First-principles data

HSE06 on r2SCAN geometries predicts that a Ga atom (bonded to 5 O; 2.37 Å from the defect) at interstitial H (charge -1; as a hydroxyl; nearest metals Ga at 2.4 Å, Zn at 2.5 Å, Ga at 2.8 Å, In at 2.8 Å and Zn at 3.0 Å) in amorphous multicomponent oxide with In, Ga and Zn cations in a mole ratio of 1:4:1 (remark: such values missed their lab check; a learned potential made the glass; metals trap two of the electrons, and in HSE06 such forms are almost never as stable as charge +1) has a quadrupole coupling C_Q of ⁷¹Ga of 15.7 MHz.

LAK on r2SCAN geometries gives a Ga atom (bonded to 4 O at 1.81 to 1.93 Å) in amorphous multicomponent oxide with In, Ga and Zn cations in a mole ratio of 2:1:1 (defect-free, quenched sample 8) (remark: such values missed their lab check; a learned potential made the glass) a quadrupole coupling C_Q of ⁷¹Ga of 18.0 MHz.